When Mg2GaBiO6 in R3 (-4.5% biaxial strain in the (10-10) plane) is calculated with QSGW, the calculated E$_{gap}$ is 4.14 eV.
When trigonal CsTl$_2$I$_3$ in #164 (lattice fixed to that of CsK$_2$I$_3$) is calculated with r2SCAN, the calculated E$_{gap}$ is 3.05 eV.
We ran HSE06+D3(BJ) on trigonal Zr$_4$S$_2$Se$_5$Te in #156 and found that its calculated E$_{gap}$ is 0.00 eV.
We ran HSE06 on orthorhombic ScAlN$_2$ in #26 (+0.75% strain applied along the [010] axis) and found that its calculated E$_{gap}$ is 2.77 eV.
We ran HISS on monoclinic Hg$_2$As$_3$P in #7 and found that its calculated E$_{gap}$ is 1.45 eV.
When hexagonal BaInBO$_3$F$_2$ in #176 is calculated with LDA, the calculated E$_{gap}$ is 3.69 eV.
When trigonal AsSeCl in #156 ((0001) biaxial strain, ε$_∥$ = +3%, ε$_⊥$ = 0) is calculated with EV93, the calculated E$_{gap}$ is 1.26 eV.
When zinc-blende SiGe in F-43m is calculated with HSEsol, the calculated E$_{gap}$ is 1.05 eV. Measurements on Si0.5Ge0.5 (alloy, amorphous) find an optical gap of 1.45 eV (film, hydrogenated a-Si,Ge:H, about 50 at.% Ge, glow discharge, Tauc plot).